Computed values

| Formula | Space group | Case | Theory | Cell volume per atom [Å³/atom] |
|---|---|---|---|---|
| iridium palladium phosphide (Ir4Pd2P3) | #139 | - | r²SCAN | 15 |
| Ga4Se3S | #156 | - | r²SCAN | 25 |
| copper manganese indium telluride (CuMnInTe3) | #8 | - | r²SCAN | 31 |
| Li2SrSiO4 | I-42m | - | r²SCAN | 11 |
| Ca4La2CTe5 | #164 | - | r²SCAN+rVV10 | 30 |
| gadolinium iridium boride (GdIr6B3) | #6 | - | r²SCAN | 13 |
| Ba2TiPoO6 | Pmmn | - | HSE06 | 15 |
| Lu2BeB2O7 | #113 | - | HSE06 | 9 |
| actinium palladium antimonide (AcPdSb) | #216 | - | r²SCAN+rVV10 | 28 |
| Lu7Pt3 intermetallic | #186 | - | r²SCAN | 25 |
| strontium cadmium nitride (Sr2CdN2) | #139 | spin-restricted | r²SCAN | 20 |
| BaB3O5Cl | #113 | - | r²SCAN | 14 |